Computed values

[LDA] tetragonal platinum silicide Pt4Si in P4/nmm (remark: doubtful: it includes the strain energy of another functional's geometry): formation energy = -0.44 eV per atom
[r2SCAN] Cu3InSe4 in I-42m, (100) surface, 14.0 Å film: work function = 5.18 eV
[PBEsol] rhombohedral La-Ru-Co compound LaRuCo2 in R3m: elastic constant C12 = 80.90 GPa, elastic constant C13 = 49.48 GPa, elastic constant C33 = 169.9 GPa, elastic constant C44 = 18.01 GPa, largest spin moment on one atom = 1.129 μB, Poisson's ratio (Hill average) = 0.323
[rev-vdW-DF2] magnesium lanthanum iridium germanide MgLaIrGe2, slab model of the (100) surface, with a thickness of about 12 Å: density of states within about 0.2 eV of the Fermi level = 0.528 states/eV per atom
[HISS+SOC] monoclinic hafnium tin platinum selenide Hf2Sn2PtSe10 in Cm, two-dimensional crystal, 1 layer thick: electron affinity = 4.76 eV
[PBEsol] (100) tetragonal ordered In0.8Ga0.2As0.4Sb0.6 surface in I-4m2, film thickness 8.9 Å: ionization potential = 4.52 eV
[r2SCAN] cubic lutetium fluoride LuF3 in Pm-3m, neutral fluorine monovacancy (V_F), Lu-rich limit, 32-atom supercell: formation energy = 1.19 eV
[HSE06] (11-20) trigonal Y3Sb2S surface in P-3m1, film thickness 12.5 Å: theoretical band gap = 0.00 eV
[PET-OMAD-S (machine-learned potential)] (10-10) hexagonal Ti-Sn compound Ti2Sn surface in P63/mmc, film thickness 4.1 Å: surface energy = 1.72 J/m²
[PBEsol] tetragonal ordered Sr0.5Ca0.5Ag in P4/mmm: volume = 26.1 Å³ per atom
[MVS] (100) tetragonal lithium niobium oxide Li3NbO4 surface in I4/mmm, film thickness 10.2 Å: ionization potential = 6.61 eV
[MACE-MPA-0 (machine-learned potential)] Ga2Al3BSb2As4 in Cm: longitudinal speed of sound in a polycrystal = 4.780 km/s, transverse speed of sound in a polycrystal = 2.516 km/s, elastic Debye temperature = 291.5 K
[optB86b-vdW] monoclinic ordered YSc1.5Al0.5N3 in C2, neutral yttrium monovacancy (V_Y) (site 1 of 2), simulation box of 48 atoms: largest spin moment on one atom = 0.220 μB
[PBEsol] (110) tetragonal rubidium scandium oxide RbScO2 surface in I-42d, film thickness 4.2 Å: surface energy = 0.98 J/m²
[LDA] Fe7Co in P-6m2, (11-20) surface, 3.6 Å film (remark: doubtful: the cells may differ in a second way, such as a distortion that only some of them made, so their differences needn't come from the stated change): net magnetic moment = 2.61 μB per atom
[LDA] rhombohedral In4Al3P6As in R3m, germanium at the indium position (Ge_In) (site 1 of 4), 1/12 substitution (remark: doubtful): net spin moment of the cell = 0.000 μB, largest spin moment on one atom = 0.000 μB